First-principles data

Compound & Symmetry & System & Functional & Remark & Substitution energy [eV] \\
\hline
Ag2Cu2O3 & Fddd & N substituting for O (next to 4 Cu), 1 in 12 & BEEF-vdW & doubtful: it includes the strain energy of another functional's geometry & 2.8 \\
RhNb & P2/m & Au-for-Rh substitution (site 2 of 2), site fraction 1/12 & AM05 & doubtful: it includes the strain energy of another functional's geometry & 0.4 \\
Zn$_2$Cd$_2$Se$_3$Te & Cm & As-for-Se substitution (site 1 of 6), site fraction 1/12 & DFT-r2SCAN & - & 2.0 \\
Ba5Nb4O15 & P-3m1 & Zr substituting for Nb (3-fold site), 1 in 4 & DFT (LDA) & doubtful: it includes the strain energy of another functional's geometry & 1.3 \\
GaNiTi$_4$N$_2$ & P$\bar{6}$m2 & Ge-for-Ga substitution, site fraction 1/4 & PET-OMat-S (machine-learned potential) & - & -0.2 \\
Pd$_2$Ca$_5$ & P$\bar{1}$ & Ta-for-Ca substitution (4-fold site), site fraction 1/20 & DFT-PBEsol & - & 2.2 \\
Pt$_4$MgCa$_2$Ge$_3$ & C222 & Cu-for-Pt substitution (site 2 of 3), site fraction 1/12 & DFT-PBEsol & - & 0.9 \\
infinite-layer CuSrO$_2$ & - & vanadium-for-Sr substitution, site fraction 1/8 & DFT-HSE06 & doubtful & -0.3 \\
CuFe$_2$Sc$_5$ & Fmmm & Au-for-Cu substitution, site fraction 1/4 & TM & doubtful: it includes the strain energy of another functional's geometry & -1.4 \\
Cd$_4$Mg$_2$S$_5$Se & Cm & Al-for-Cd substitution (site 2 of 4), site fraction 1/12 & DFT (LDA) & doubtful: it includes the strain energy of another functional's geometry & -0.1 \\
Ga$_3$Se$_2$S & P3m1 & As-for-Se substitution (site 4 of 4), site fraction 1/12 & PET-OMat-S (machine-learned potential) & doubtful: it includes the strain energy of another functional's geometry & 1.6 \\
cubic Laves phase Cr$_2$Nb & - & Cu-for-Nb substitution, site fraction 1/8 & DFT-PBEsol & - & 1.2 \\
B-Nb2O5 & C2/c & Ge substituting for Nb, 1 in 8 & r2SCAN+D3(BJ)-ATM & - & 6.5 \\
alpha-V$_2$O$_5$ & Pmmn & Li-for-vanadium substitution, site fraction 1/8 & DFT-r2SCAN & - & 6.5 \\
InAg$_5$ & R32 & Mg-for-In substitution, site fraction 1/4 & DFT-r2SCAN & - & -0.3 \\
TaWS3Se & - & N substituting for S (site 1 of 3) in a sheet, 1 in 18 & DFT-HSE06 & doubtful: it includes the strain energy of another functional's geometry & 1.9 \\